{"compound": "aluminum gallium phosphide AlGaP2", "space_group": "Pmm2", "method": "PBEsol", "heat of formation [eV/atom]": -0.49}
{"compound": "bismuth selenide Bi2Se", "space_group": "P-3m1", "method": "PET-OMat-S (machine-learned potential)", "remark": "doubtful: it includes the strain energy of another functional's geometry", "heat of formation [eV/atom]": -0.15}
{"compound": "iron nickel carbide Fe3NiC", "space_group": "Pm-3m", "method": "LDA", "heat of formation [eV/atom]": 0.07}
{"compound": "titanium hafnium niobium oxide TiHf2NbO8", "space_group": "Cmm2", "method": "PBE", "remark": "doubtful: it includes the strain energy of another functional's geometry", "heat of formation [eV/atom]": -3.16}
{"compound": "CaTiO3 (calcium titanium trioxide)", "space_group": "Cmcm", "observed": "CaTiO3 (perovskite, Pnma): formation enthalpy = -1660.8 kJ/mol (298 K)", "method": "SevenNet-l3i5 (machine-learned potential)", "heat of formation [eV/atom]": -3.13}
{"compound": "GaAl3PSb3", "space_group": "Cm", "method": "PET-MAD-S 1.6 (machine-learned potential)", "heat of formation [eV/atom]": -0.31}
{"compound": "calcium yttrium scandium oxide CaYScO4", "space_group": "I4mm", "method": "PBE", "heat of formation [eV/atom]": -3.20}
{"compound": "Ga4AlAsPSb3", "space_group": "Cm", "method": "PET-MAD-S 1.6+D3(BJ) (machine-learned potential)", "heat of formation [eV/atom]": -0.30}